Relaxed structures from a DFT study of these cases:
- C on O's site with added H near the interface of amorphous HfO2 on amorphous InGa3Zn2O8
- C on O's site near the interface of amorphous HfO2 on amorphous InGa3Zn2O8

They can include metastable forms and reference structures, such as a clean host or a free molecule. Learned potentials proposed many of the starting structures, and made any amorphous part.

A periodic cell (CGa30Hf40In10O159Zn20, charge +2), relaxed in r2SCAN:
260
Lattice="11 0 0 0 11 0 0 0 25.96" pbc="T T T"
O 6.358 8.375 0.002
Ga 0.907 4.91 0.173
O 0.652 1.422 0.459
Ga 1.866 9.391 0.558
O 4.405 10.952 0.644
O 4.577 5.742 0.765
O 0.542 8.129 0.848
Zn 4.895 1.848 0.949
O 10.326 5.873 0.948
O 3.489 8.46 0.909
In 9.738 2.451 1.043
O 7.762 9.955 1.333
O 1.887 5.627 1.625
Zn 7.36 0.845 1.747
O 7.252 5.864 1.726
Zn 7.167 7.971 1.784
In 9.847 9.814 1.849
O 1.092 10.4 1.946
Zn 5.769 4.569 2.038
O 3.247 1.98 2.068
Ga 4.588 9.78 2.093
Ga 1.464 1.336 2.166
O 6.277 2.636 2.163
Zn 2.747 3.864 2.221
Ga 0.54 6.84 2.279
In 3.531 6.818 2.441
O 9.115 7.79 2.367
O 9.426 0.877 2.458
O 0.875 3.173 2.537
O 8.971 3.716 2.518
Ga 8.978 5.597 2.535
O 5.348 8.111 2.82
O 5.84 0.079 2.974
O 1.754 7.884 3.206
O 4.157 4.776 3.283
O 3.414 10.197 3.465
Zn 4.133 1.057 3.647
Zn 7.623 2.916 3.627
O 10.665 5.823 3.564
Ga 1.567 9.715 3.709
Ga 0.371 4.176 4.012
O 10.33 9.663 4.038
O 1.203 0.783 4.055
O 8.25 6.04 4.294
In 10.114 0.819 4.499
In 9.121 7.938 4.532
Ga 6.795 10.662 4.465
O 3.721 6.915 4.694
Ga 5.567 7.878 4.683
O 7.187 8.915 4.714
O 8.033 1.048 4.866
O 10.324 3.011 5.016
Ga 3.589 5.03 5.048
O 3.663 2.144 5.109
O 6.751 3.589 5.176
O 1.77 4.716 5.169
Ga 7.336 5.245 5.629
O 1.694 9.379 5.561
O 6.037 6.505 5.787
O 5.85 0.298 5.925
Ga 2.857 8.043 5.873
In 1.957 1.32 5.953
Zn 5.114 2.878 6.082
O 4.628 8.74 6.268
O 9.753 7.855 6.533
O 10.865 0.327 6.568
Zn 0.06 9.277 6.61
Ga 7.418 1.264 6.659
O 4.149 4.508 6.736
Ga 10.408 3.414 6.798
Zn 1.6 5.239 7.114
Ga 4.74 10.415 7.069
O 1.093 2.731 7.239
O 3.058 0.117 7.315
O 2.162 7.162 7.308
O 10.69 5.097 7.44
O 8.05 5.315 7.369
Zn 5.714 7.351 7.439
O 9.009 2.4 7.511
O 6.24 2.322 7.575
O 8.27 10.815 7.556
Ga 9.478 6.494 7.745
Ga 9.848 0.715 8.072
O 0.56 9.451 8.547
In 7.552 3.699 8.647
Ga 4.18 4.405 8.646
O 7.226 7.834 8.602
Ga 7.38 9.657 8.723
Ga 2.178 10.335 8.738
O 5.663 10.4 8.678
O 4.649 6.688 8.869
Zn 1.745 2.432 8.955
O 2.453 5.112 8.996
Ga 2.921 7.189 9.012
O 3.756 2.625 9.135
Zn 5.425 1.487 9.314
O 3.37 9.068 9.314
O 5.823 4.532 9.44
O 9.916 7.09 9.501
O 10.038 1.053 9.841
O 1.904 0.662 9.931
Ga 0.286 8.237 9.911
O 7.146 2.168 10.042
In 6.362 6.482 10.134
O 8.268 10.178 10.251
O 8.12 5.12 10.534
O 1.735 7.099 10.466
Ga 4.511 9.792 10.624
O 1.165 3.106 10.666
Ga 8.359 1.036 10.828
Ga 1.761 4.946 10.786
O 4.663 0.574 10.906
Zn 0.401 0.167 11.024
Ga 9.448 6.25 11.219
O 6.038 8.732 11.224
In 3.169 2.023 11.262
O 0.571 9.238 11.44
O 3.348 4.166 11.543
Zn 7.333 3.63 11.638
O 0.06 5.26 11.613
Ga 7.573 9.522 11.821
O 5.482 6.294 11.986
O 8.707 2.342 12.087
In 10.563 3.089 12.092
O 3.545 9.036 12.145
O 7.223 0.208 12.425
Ga 1.778 8.108 12.38
Ga 4.626 4.825 12.616
O 10.932 0.882 12.739
O 9 8.862 12.776
Zn 5.156 7.952 12.855
O 2.708 1.022 13.028
O 5.998 3.598 12.96
O 2.301 6.402 13.02
C 9.364 7.426 12.951
O 10.709 7.396 13.306
O 1.147 3.494 13.5
Zn 3.258 10.248 13.629
Zn 10.06 10.335 13.569
O 9.657 4.433 13.673
Hf 0.443 5.475 13.842
Hf 6.91 0.962 14.259
Hf 1.275 1.671 14.275
O 2.013 8.56 14.291
O 4.44 5.185 14.457
Zn 8.449 6.749 14.62
O 5.008 8 14.753
O 5.168 1.985 14.948
Hf 3.253 6.86 14.858
O 8.535 10.917 14.851
Hf 5.953 3.906 15.094
O 7.722 2.605 15.16
O 0.331 10.821 15.192
O 10.467 2.271 15.278
O 5.886 10.604 15.322
O 1.777 5.547 15.42
O 7.406 5.277 15.491
O 3.137 10.522 15.503
O 10.251 5.831 15.608
Hf 9.274 3.969 15.666
O 2.478 2.162 15.811
O 7.96 7.943 16.097
Hf 9.69 0.725 16.211
Hf 1.48 9.425 16.228
Hf 4.378 0.829 16.369
Hf 6.168 8.858 16.419
O 2.685 7.66 16.692
O 10.977 8.038 16.761
O 0.089 3.938 17.077
O 5.541 4.005 17.057
Hf 0.727 6.156 17.072
Hf 1.9 3.047 17.485
O 5.465 7.222 17.48
O 5.975 1.222 17.649
O 8.516 4.315 17.578
O 10.228 10.334 17.589
Hf 9.148 8.472 17.749
Hf 6.887 5.644 17.758
O 9.391 1.783 17.92
O 7.511 9.738 17.852
O 4.912 9.799 17.851
O 2.232 10.123 17.922
O 3.555 1.918 18.082
O 2.294 4.942 18.083
Hf 3.683 8.14 18.475
O 0.98 1.679 18.614
O 8.25 6.866 18.666
Hf 5.386 2.883 18.828
Hf 10.008 3.632 18.862
O 10.771 5.75 18.869
O 1.683 7.578 19.076
Hf 6.476 10.984 19.245
Hf 10.15 0.425 19.311
O 6.118 4.834 19.408
Hf 2.734 0.44 19.452
O 10.137 8.422 19.576
O 3.894 6.541 19.724
O 7.001 2.121 19.82
Hf 1.809 5.68 19.964
O 4.714 0.928 20.07
O 3.341 9.473 20.131
O 8.412 10.806 20.134
O 0.792 3.889 20.234
O 8.835 4.543 20.195
O 0.829 10.773 20.277
O 4.268 3.457 20.444
Hf 9.483 6.494 20.433
O 9.88 2.118 20.494
Hf 0.941 8.763 20.59
O 6.187 9.731 20.933
O 2.405 1.648 21.165
Hf 4.801 5.343 21.171
Hf 7.703 3.256 21.33
O 0.42 6.769 21.308
O 8.088 7.671 21.325
Hf 0.6 2.359 21.553
O 2.703 5.586 21.763
Hf 8.129 9.619 21.822
Hf 4.429 9.042 21.895
Hf 4.282 2.023 22.009
O 6.686 4.894 21.984
O 10.287 9.455 21.963
O 5.347 7.176 22.069
O 2.338 8.426 22.152
O 9.171 5.663 22.429
O 6.297 2.15 22.511
O 4.264 10.969 22.536
O 4.298 3.983 22.905
Hf 7.284 6.661 22.948
O 8.777 2.82 22.985
Hf 1.698 6.764 23.101
O 0.558 3.523 23.151
O 0.452 0.974 23.262
O 7.257 8.696 23.507
O 8.694 10.784 23.487
Hf 10.684 10.182 23.753
Hf 9.695 4.421 23.907
O 3.227 1.754 24.049
O 0.409 8.243 23.995
O 4.307 8.931 24.041
Hf 7.174 2.19 24.408
O 3.164 6.345 24.426
O 0.362 5.824 24.512
O 5.856 5.942 24.494
Hf 3.974 10.882 24.564
O 6.122 0.325 24.67
Hf 1.326 2.189 24.698
O 8.568 6.519 24.703
Hf 4.208 4.472 24.782
O 1.96 10.383 24.991
O 8.107 3.905 25.121
Hf 7.535 9.965 25.16
O 5.502 3.01 25.404
Hf 10.239 7.393 25.396
Hf 4.698 7.458 25.363
O 10.743 3.532 25.539
O 9.63 9.426 25.491
O 2.402 3.831 25.577
Zn 7.275 5.482 25.827
O 8.252 1.252 25.897

A periodic cell (CGa30Hf40In10O159Zn20, charge +3, net moment 1 μB), relaxed in r2SCAN:
260
Lattice="11 0 0 0 11 0 0 0 25.96" pbc="T T T"
Ga 0.851 4.923 0.184
O 0.594 1.431 0.474
Ga 1.818 9.391 0.566
O 4.391 10.958 0.654
O 4.524 5.747 0.762
O 0.534 8.093 0.835
Zn 4.835 1.865 0.942
O 3.448 8.469 0.926
In 9.677 2.454 1.049
O 10.261 5.873 0.968
O 7.699 9.968 1.335
O 1.824 5.625 1.654
O 7.207 5.864 1.713
Zn 7.287 0.843 1.762
Zn 7.12 7.971 1.772
In 9.79 9.84 1.85
O 1.017 10.393 1.947
Zn 5.716 4.576 2.033
O 3.192 1.985 2.08
Ga 4.545 9.782 2.108
Ga 1.407 1.336 2.179
O 6.209 2.63 2.169
Zn 2.681 3.867 2.248
Ga 0.47 6.842 2.298
In 3.463 6.826 2.443
O 9.082 7.824 2.357
O 9.357 0.883 2.478
O 8.897 3.694 2.546
Ga 8.921 5.57 2.529
O 0.808 3.166 2.556
O 5.298 8.1 2.833
O 5.794 0.066 3.037
O 1.671 7.89 3.245
O 4.114 4.781 3.293
O 3.35 10.201 3.458
Zn 4.087 1.062 3.645
Zn 7.538 2.88 3.643
O 10.591 5.813 3.583
Ga 1.505 9.725 3.72
Ga 0.306 4.165 4.035
O 1.16 0.777 4.066
O 10.297 9.668 4.076
O 8.162 6.061 4.268
In 10.063 0.835 4.505
In 9.073 7.94 4.508
Ga 6.723 10.629 4.537
O 3.631 6.921 4.706
Ga 5.515 7.832 4.688
O 7.125 8.873 4.766
O 7.981 1.004 4.929
O 10.269 2.992 5.047
Ga 3.549 5.035 5.055
O 3.649 2.082 5.165
O 6.662 3.552 5.193
O 1.729 4.699 5.155
Ga 7.285 5.207 5.585
O 1.689 9.448 5.608
O 5.9 6.38 5.745
Ga 2.783 8.04 5.898
In 1.955 1.209 5.985
O 5.853 0.199 6.072
Zn 5.052 2.87 6.153
O 4.57 8.678 6.309
O 9.739 7.859 6.513
O 10.811 0.347 6.561
Zn 0.004 9.32 6.57
Ga 7.43 1.17 6.74
Ga 10.413 3.287 6.843
O 3.964 4.484 6.805
Zn 1.583 5.221 7.092
Ga 4.747 10.293 7.212
O 1.113 2.647 7.284
O 8.084 5.234 7.277
O 2.03 7.167 7.324
O 3.099 0.124 7.436
O 10.7 4.994 7.431
Zn 5.522 7.199 7.407
O 6.246 2.292 7.614
O 9.019 2.296 7.616
Ga 9.518 6.41 7.619
O 8.29 10.715 7.631
Ga 9.879 0.559 8.177
O 7.109 7.595 8.497
In 7.569 3.706 8.63
O 0.367 9.792 8.625
Ga 4.075 4.545 8.717
Ga 7.52 9.368 8.656
O 4.42 6.583 8.842
O 5.809 10.189 8.764
Ga 2.16 10.329 8.819
Zn 1.726 2.42 9.026
Ga 2.689 7.235 9.084
O 3.708 2.713 9.218
O 2.284 5.225 9.225
O 3.434 9.079 9.229
Zn 5.456 1.558 9.265
O 9.989 7.015 9.345
O 5.795 4.522 9.426
O 9.847 0.91 10.002
Ga 10.756 8.646 9.991
O 8.847 9.377 10.009
O 1.973 0.665 10.053
O 7.175 2.202 10.11
In 6.207 6.478 10.124
O 1.435 7.715 10.394
O 8.112 5 10.465
Ga 4.721 9.734 10.503
O 0.726 3.041 10.595
O 4.88 0.543 10.826
Ga 1.578 4.665 10.869
Ga 9.491 6.129 10.886
Ga 8.29 1.057 10.996
Zn 0.411 0.406 11.097
O 6.224 8.63 11.127
In 3.373 1.887 11.261
Zn 7.188 3.632 11.615
O 3.148 3.974 11.646
O 10.987 5.336 11.647
Ga 8.002 9.069 11.626
O 4.9 6.447 11.729
O 0.246 9.452 11.801
O 3.637 9.142 12.056
Ga 1.88 8.291 12.166
O 7.667 10.788 12.223
In 10.328 3.1 12.264
O 8.384 2.239 12.452
Ga 4.383 4.934 12.538
C 8.854 7.386 12.496
O 0.001 1.15 12.812
Zn 5.371 7.948 12.831
O 5.886 3.93 12.89
O 2.074 6.555 12.935
O 2.877 0.986 13.035
O 7.715 6.948 13.046
O 9.922 7.345 13.314
O 1.113 3.685 13.462
Zn 10.531 10.263 13.5
Zn 3.431 10.206 13.698
O 9.613 4.37 13.795
Hf 0.32 5.587 13.834
Hf 7.382 0.829 14.136
Hf 1.489 1.859 14.195
O 1.999 8.717 14.194
O 4.257 5.291 14.397
O 8.975 10.668 14.635
O 5.69 2.053 14.749
O 4.967 8.078 14.68
Hf 3.163 7.013 14.762
Zn 8.461 6.621 14.876
Hf 5.754 4.063 15.018
O 0.625 10.965 15.121
O 6.162 10.631 15.228
O 8.387 2.098 15.353
O 1.681 5.697 15.37
O 7.397 5.05 15.501
O 0.053 2.383 15.616
O 2.894 2.401 15.568
O 3.387 10.557 15.585
O 10.179 5.872 15.654
Hf 9.369 3.904 15.855
Hf 9.892 0.81 16.101
O 7.929 7.949 16.107
Hf 4.584 1.048 16.153
Hf 1.54 9.499 16.234
Hf 6.162 8.892 16.426
O 2.731 7.731 16.63
O 0.017 8.104 16.701
O 5.441 3.938 16.997
Hf 0.741 6.229 17.128
Hf 1.857 3.047 17.239
O 0.054 4.124 17.168
O 5.471 7.158 17.398
O 10.238 10.379 17.49
O 5.947 1.2 17.617
O 8.496 4.306 17.634
Hf 9.156 8.512 17.723
Hf 6.865 5.622 17.798
O 7.539 9.762 17.819
O 3.524 1.93 17.935
O 9.508 1.85 17.866
O 2.235 10.108 17.934
O 5.016 9.674 17.992
O 2.264 4.872 18.052
O 1.047 1.749 18.514
Hf 3.698 8.108 18.476
O 8.24 6.878 18.637
Hf 5.304 2.86 18.819
O 10.764 5.793 18.925
Hf 10.05 3.667 18.95
O 1.67 7.534 18.998
Hf 10.104 0.443 19.248
Hf 6.435 10.951 19.229
Hf 2.7 0.519 19.365
O 6.091 4.794 19.399
O 10.141 8.462 19.53
O 3.878 6.504 19.697
O 6.948 2.115 19.792
O 4.654 0.957 20.009
Hf 1.792 5.65 19.964
O 3.273 9.448 20.122
O 8.389 10.806 20.094
O 8.82 4.565 20.233
O 0.793 10.809 20.191
O 0.741 3.912 20.318
O 4.217 3.472 20.443
Hf 9.469 6.536 20.447
O 9.883 2.102 20.467
Hf 0.97 8.797 20.54
O 6.156 9.782 20.952
O 2.36 1.654 21.145
Hf 4.754 5.354 21.204
Hf 7.62 3.276 21.301
O 0.418 6.817 21.285
O 8.052 7.711 21.303
Hf 0.56 2.326 21.588
O 2.675 5.625 21.766
Hf 8.113 9.654 21.813
Hf 4.381 9.075 21.89
O 10.281 9.492 21.936
Hf 4.218 2.044 22.017
O 6.647 4.925 21.981
O 5.306 7.208 22.048
O 2.29 8.47 22.168
O 9.155 5.731 22.442
O 6.238 2.172 22.499
O 4.214 10.997 22.533
O 8.726 2.851 22.941
O 4.246 4.001 22.909
Hf 7.254 6.7 22.945
Hf 1.645 6.8 23.103
O 0.514 3.518 23.174
O 0.431 0.975 23.276
O 7.238 8.72 23.499
O 8.672 10.801 23.487
Hf 10.653 10.185 23.747
Hf 9.657 4.432 23.892
O 0.347 8.249 23.993
O 4.273 8.95 24.038
O 3.181 1.772 24.055
Hf 7.126 2.207 24.397
O 3.114 6.366 24.426
O 0.316 5.836 24.521
O 5.804 5.964 24.483
Hf 3.938 10.897 24.569
O 6.082 0.338 24.652
Hf 1.28 2.207 24.722
O 8.512 6.537 24.713
Hf 4.155 4.493 24.794
O 1.929 10.389 25.006
O 8.065 3.914 25.1
Hf 7.496 9.984 25.16
O 5.457 3.026 25.401
Hf 10.187 7.403 25.409
Hf 4.652 7.475 25.362
O 10.685 3.545 25.549
O 9.593 9.441 25.507
O 2.352 3.845 25.593
Zn 7.222 5.486 25.81
O 8.191 1.265 25.9
O 6.319 8.385 25.952

A periodic cell (CGa30Hf40In10O159Zn20, charge -1, net moment 1 μB), relaxed in r2SCAN:
260
Lattice="11 0 0 0 11 0 0 0 25.96" pbc="T T T"
O 6.347 8.382 0.002
Ga 0.917 4.838 0.188
O 0.684 1.326 0.357
Ga 1.854 9.35 0.551
O 4.318 10.987 0.648
O 4.559 5.743 0.734
O 0.587 8.038 0.804
O 10.321 5.825 0.929
O 3.494 8.459 0.907
Zn 4.81 1.884 0.995
In 9.774 2.454 1.093
O 7.736 9.968 1.313
Zn 7.327 0.863 1.719
O 1.875 5.509 1.669
O 7.21 5.868 1.719
Zn 7.114 7.98 1.8
In 9.818 9.819 1.83
O 1.061 10.361 1.921
Ga 1.43 1.294 2.124
O 6.264 2.618 2.133
Zn 5.757 4.572 2.125
Ga 4.535 9.78 2.095
O 3.185 2.027 2.164
Ga 0.539 6.766 2.26
O 9.067 7.778 2.337
O 0.613 3.039 2.357
O 9.37 0.873 2.463
O 8.918 3.732 2.55
In 3.5 6.776 2.47
Ga 8.909 5.619 2.564
Zn 2.669 3.84 2.696
O 5.265 8.087 2.864
O 5.795 0.061 2.966
O 1.728 7.864 3.144
O 4.262 4.914 3.371
O 10.61 5.798 3.545
O 3.357 10.177 3.46
Zn 4.08 1.01 3.711
Zn 7.599 2.857 3.655
Ga 1.515 9.671 3.728
Ga 0.18 4.067 3.873
O 1.176 0.765 4.041
O 10.318 9.662 3.971
O 8.193 6.063 4.319
In 10.086 0.806 4.524
O 1.912 4.296 4.527
In 9.087 7.964 4.504
Ga 6.771 10.681 4.468
Ga 5.486 7.901 4.73
O 7.134 8.915 4.668
O 8.01 1.047 4.907
O 3.489 6.924 4.857
O 10.252 2.972 5.015
O 6.575 3.634 5.034
O 3.667 2.019 5.226
Ga 3.466 5.079 5.153
Ga 7.236 5.209 5.609
O 1.62 9.337 5.58
O 5.909 6.461 5.749
O 5.848 0.299 5.925
In 1.894 1.278 5.993
Zn 5.054 2.944 6.13
Ga 2.783 8.061 6.109
O 4.589 8.735 6.31
O 9.796 7.91 6.437
O 10.818 0.37 6.568
Zn 0.018 9.363 6.704
Ga 7.422 1.187 6.776
Ga 10.436 3.444 6.793
O 4.038 4.555 6.823
Ga 4.736 10.432 7.075
O 10.562 5.198 7.203
O 1.073 2.71 7.264
O 7.95 5.197 7.334
O 3.017 0.048 7.358
O 6.276 2.413 7.519
Zn 5.694 7.276 7.455
O 9.085 2.385 7.559
Ga 9.083 6.681 7.627
O 2.083 7.471 7.697
O 8.31 10.792 7.669
O 7.445 7.769 8.116
Ga 9.86 0.707 8.219
Zn 0.942 5.939 8.198
O 0.421 9.8 8.646
O 5.743 10.492 8.576
Ga 4.212 4.671 8.74
In 7.651 3.591 8.809
Ga 7.428 9.505 8.828
Zn 1.855 2.593 8.931
O 4.579 6.721 8.915
Ga 2.194 10.346 8.863
O 3.79 2.866 9.148
Zn 5.438 1.573 9.196
O 10.245 6.889 9.16
O 5.941 4.613 9.522
O 2.417 5.507 9.535
Ga 2.872 7.439 9.451
O 3.463 9.226 9.577
O 7.294 1.749 9.755
O 1.965 0.766 9.962
Ga 10.679 8.674 9.972
O 8.945 9.385 9.994
O 9.978 1.082 10.053
In 6.27 6.593 10.282
O 8.964 4.051 10.535
O 6.378 8.949 10.468
O 1.339 7.854 10.611
O 1.308 3.183 10.671
Ga 9.614 5.863 10.677
Ga 4.836 9.97 10.686
O 4.838 0.791 10.877
Ga 8.291 1.008 11.014
Zn 0.537 0.33 11.136
In 3.256 2.038 11.271
Ga 1.931 4.911 11.308
C 8.148 6.856 11.255
O 0.086 5.309 11.605
Ga 7.92 8.762 11.652
In 10.501 3.09 11.771
O 3.529 4.054 11.775
O 4.922 6.693 11.932
O 10.984 9.554 11.854
O 7.985 10.607 12.198
Zn 7.881 4.021 12.332
O 4.441 9.473 12.414
Ga 1.042 8.049 12.511
O 7.985 2.05 12.555
Ga 4.738 5.056 12.631
O 10.766 1.226 12.694
O 2.064 6.335 12.833
O 2.519 0.973 12.917
O 6.205 4.115 13.132
Zn 9.841 10.499 13.142
Zn 5.574 8.114 13.165
O 1.054 3.602 13.31
O 10.536 7.336 13.443
O 7.44 8.331 13.468
O 9.401 4.352 13.576
Zn 3.257 10.289 13.58
Hf 0.209 5.435 13.811
Hf 7.197 0.874 14.072
O 1.982 8.65 14.085
Hf 1.246 1.828 14.235
Zn 8.856 7.464 14.423
O 4.241 5.191 14.481
Hf 3.109 6.919 14.684
O 8.738 10.702 14.722
O 5.398 1.895 14.815
O 4.868 7.89 14.978
Hf 5.645 3.907 15.142
O 0.449 0.039 15.222
O 10.535 2.435 15.28
O 1.64 5.638 15.301
O 6.062 10.492 15.255
O 8.011 2.116 15.417
O 3.12 10.603 15.495
O 2.494 2.522 15.631
O 7.249 4.976 15.646
O 10.139 5.728 15.625
Hf 9.128 3.953 15.726
Hf 9.688 0.831 16.078
O 8.029 7.762 16.16
Hf 1.435 9.51 16.173
Hf 4.669 0.601 16.284
Hf 6.216 8.718 16.328
O 2.618 7.657 16.585
O 10.953 8.027 16.692
Hf 0.716 6.144 17.024
O 0.154 3.944 17.133
O 5.351 3.947 17.134
Hf 1.994 3.059 17.423
O 10.154 10.328 17.476
O 5.521 7.179 17.571
O 4.853 9.759 17.598
O 6.093 1.158 17.668
O 8.541 4.26 17.663
Hf 6.898 5.575 17.769
Hf 9.15 8.444 17.761
O 3.603 1.776 17.931
O 9.494 1.79 17.901
O 7.475 9.625 17.901
O 2.179 10.005 17.918
O 2.329 4.975 18.008
Hf 3.68 8.099 18.365
O 1.079 1.612 18.542
O 8.265 6.798 18.702
Hf 5.382 2.781 18.832
Hf 10.098 3.594 18.872
O 10.807 5.74 18.884
O 1.709 7.551 19.047
Hf 10.245 0.396 19.201
Hf 6.601 10.969 19.275
Hf 2.783 0.399 19.352
O 6.197 4.709 19.446
O 10.165 8.4 19.563
O 3.901 6.474 19.677
O 7.049 2.064 19.835
Hf 1.843 5.658 19.918
O 4.76 0.903 20.015
O 3.466 9.423 20.044
O 8.515 10.777 20.112
O 0.891 3.833 20.189
O 0.888 10.726 20.226
O 8.938 4.484 20.262
O 9.982 2.046 20.449
O 4.256 3.419 20.424
Hf 9.503 6.46 20.43
Hf 0.963 8.733 20.558
O 6.261 9.746 20.946
O 2.455 1.567 21.103
Hf 4.799 5.319 21.149
Hf 7.669 3.277 21.308
O 0.443 6.739 21.292
O 8.133 7.67 21.333
Hf 0.658 2.292 21.503
O 2.72 5.569 21.741
Hf 4.47 9.027 21.849
Hf 8.209 9.613 21.821
Hf 4.283 1.992 22.005
O 6.68 4.9 21.999
O 5.369 7.167 22.014
O 10.351 9.437 21.963
O 2.369 8.408 22.105
O 6.286 2.13 22.509
O 9.171 5.679 22.462
O 4.298 10.942 22.517
O 8.752 2.802 22.947
O 4.296 3.958 22.898
Hf 7.295 6.668 22.953
O 0.527 3.479 23.091
Hf 1.705 6.745 23.077
O 0.504 0.928 23.208
O 7.266 8.705 23.491
O 8.755 10.751 23.499
Hf 10.753 10.148 23.768
Hf 9.707 4.371 23.873
O 3.22 1.695 24.003
O 0.411 8.192 23.968
O 4.332 8.903 24.012
Hf 7.152 2.195 24.414
O 3.167 6.35 24.401
O 0.369 5.775 24.495
O 5.853 5.953 24.474
Hf 3.975 10.839 24.55
O 6.124 0.297 24.682
Hf 1.323 2.177 24.652
O 8.532 6.566 24.729
Hf 4.203 4.475 24.782
O 1.957 10.276 24.938
O 8.08 3.925 25.068
Hf 7.558 9.955 25.148
O 5.47 2.988 25.397
Hf 10.253 7.342 25.387
Hf 4.692 7.445 25.373
O 10.728 3.483 25.512
O 2.382 3.818 25.457
O 9.667 9.404 25.513
Zn 7.261 5.482 25.825
O 8.261 1.273 25.879
